First-principles data

crystal; symmetry; functional; compression modulus [GPa]
AgGaAl4S8; P-42m; r²SCAN; 44
NaAl(CO3)(OH)2; Imma; r²SCAN; 61
Ba3Sb2O6; P-1; r²SCAN; 45
V5S8; C2/m; r²SCAN; 71
ZrVCl6; P-31m; r2SCAN+D4; 13
V3GaN; Cmcm; r²SCAN; 157
Mn3B; Cmcm; r²SCAN; 112
Sc2MgH2; I4/mmm; r²SCAN; 65
Li4Mn3O8; R-3m; r2SCAN+U; 118
ZrTa2C3; P-3m1; r²SCAN; 302
YMn2Si2; I4/mmm; r²SCAN; 128
NiSn2; Fm-3m; r²SCAN; 94
Ca3Ag2Zn2P4; P-3m1; r²SCAN; 70
Co2C; Pnnm; r²SCAN; 246
BaZnOS; Cmcm; r²SCAN; 67
Co6Al5Si; Cmmm; r²SCAN; 193